gas-phase reaction Pt(OAc)2 → Pt(OAc) + OAc / CCSD(T)//PBE0-D3(BJ) (remark: not checked against measurements; the program warned about an electronic state) / BDE_298 474.4 kJ mol⁻¹
gas-phase reaction Pd(OAc)2 → Pd(OAc) + OAc / CCSD(T)//PBE0-D3(BJ) (remark: not checked against measurements; the program warned about an electronic state) / BDE_298 359.4 kJ mol⁻¹
gas-phase reaction InCl2(OAc) → InCl2 + OAc / CCSD(T)//PBE0-D3(BJ) (remark: not checked against measurements; the program warned about an electronic state) / BDE_298 401.7 kJ mol⁻¹
gas-phase reaction RuI3 → RuI2 + I / CCSD(T)//PBE0-D3(BJ) (remark: not checked against measurements; spin-orbit coupling is treated only roughly; the program warned about an electronic state) / BDE_298 163.7 kJ mol⁻¹